Computed values

Q: What does PET-MAD-S 1.6 (machine-learned potential) give for the (110) surface of MgYPt2 in P4/mmm (7.3 Å film)?
A: The γ<sub>surf</sub> is 1.08 J/m².